Simulation summary

Calculations on the reaction Mo(CO)2(NO)* + H2 → MoH(CO)2(NO)* + H* (with that H on an atom that held the fragment) on amorphous SiO2 with 4.1 OH per nm², carrying the product of O-H* + Mo(MeCp)(CO)2(NO) → O-Mo(CO)2(NO)* + MeCpH (in-plane cell area 1.45 nm², pressure of the gas 10 Pa) with transition-state theory on r²SCAN+rVV10 (remark: not checked against measurements; one patch of a glass that a learned potential made; the product can fall back, so it assumes a further step that takes 1 s; the slab has a lower form; with estimated vibrations) yield a lg(r$_{net}$ / s⁻¹) per site, competing pathways excluded, T = 150 °C of -18.4, a lg(r$_{net}$ / s⁻¹) per site, competing pathways excluded, T = 250 °C of -17.0, a lg(r$_{net}$ / s⁻¹) per site, competing pathways excluded, T = 350 °C of -16.0 and a lg(r$_{net}$ / s⁻¹) per site, competing pathways excluded, T = 450 °C of -15.3.
Calculations on the reaction O-H* + Mo(NtBu)2(NMe2)2 → O-Mo(NtBu)2(NMe2)* + HNMe2 (with further changes of bonds; Mo(NtBu)2(NMe2)2 = bis(tert-butylimido)bis(dimethylamido)molybdenum) on TiN(111) with a full monolayer of O at the next-layer N lattice sites and 1/3 ML H bonded to O (1.62 nm² surface unit cell) with r²SCAN+rVV10 (remark: not checked against measurements; other bonds change too) yield a net reaction energy with reactants and products at infinite separation of -2.03 eV.